clean Cu(111) surface, surface Cu atom (bonded to 9 Cu, and to Al of the adsorbate; level with the adsorbate-free surface's top heavy atom; Cu-Cu 2.48 to 2.53 Å, Cu-adsorbate Al 2.52 Å; one of 2 alike) beside the adsorbed product of the step AlMe3 → AlMe2* + Me*, coverage 1.14 per nm² / PBEsol ΔSCF on r²SCAN+rVV10 geometries (remark: its lab check passed, but had no case like this; the product may have lower forms) / E_B(Cu 2p3/2) (E_F = 0, calibrated to one experimental line): 932.88 eV / Cu 2p3/2 BE shift from the substrate signal: 0.06 eV